First-principles data

| Formula | Space group | Functional | Remark | Relative energy vs. Cmm2 ordering [meV/atom] |
|---|---|---|---|---|
| Ga3InP2Sb2 | Cc | SCAN0 | doubtful: it includes the strain energy of another functional's geometry | 6.895 |